Within r2SCAN, a W_Ti center in ordered PbZr0.5Ti0.5O3 [R3m, no. 160] (remark: the spin is unsure) is found to have a unpaired electrons (charge +2) of 0.0, a unpaired electrons (charge +1) of 1, a unpaired electrons (charge 0) of 2, a local moment on the W atom (charge +1, in its PAW sphere) of 0.72 μB and a local moment on the W atom (charge 0, in its PAW sphere) of 1.29 μB.